DFT results

interstitial H near the interface of pseudomorphic Si0.5Ge0.5 on Si(001), 4.2 Å into the Si0.5Ge0.5 from interface 1, bonded to 2 Si at charge +1, bonded to 1 Si at charge -1 by HSE06 (remark: one site in one model; a metastable level; this method missed its lab check) -> vertical charge transition level above the Si₀.₅Ge₀.₅ VBM (charge +1 → 0) 0.51 eV, structural relaxation energy after vertical charging, q = +1 to q = 0 0.05 eV, vertical charge transition level above the Si₀.₅Ge₀.₅ VBM (charge 0 → +1) 0.41 eV, structural relaxation energy after vertical charging, q = 0 to q = +1 0.05 eV, total mass-weighted displacement, +1/0 1.1 amu^½ Å
ordinary Si-Si bond close to the interface of SiO₂ with Si₀.₅Ge₀.₅(001) coherently strained to Si, 1.6 Å into the Si0.5Ge0.5 from interface 1, at a site bonded to 1 Ge + 1 O + 2 Si by HSE06 (remark: one site in one model; one charge is only metastable; this method missed its lab check; includes rebonding) -> vertical charge transition level above the Si₀.₅Ge₀.₅ VBM (charge +1 → 0) 0.18 eV, structural relaxation energy after vertical charging, q = +1 to q = 0 1.57 eV, total mass-weighted displacement, +1/0 11.0 amu^½ Å